Task: estimate the r2SCAN+rVV10 result for the (100) surface of TiNbO4 (space group I-4m2) (7.8 Å film).
Answer: DOS within ~0.2 eV of E_F 0.157 states/eV per atom

Task: estimate the PET-OMat-S+D3(BJ) (machine-learned potential) result for bromine at the sulfur position in Sb2SSeTe (space group P-1) (1 in 6).
Answer: energy of substitution -0.31 eV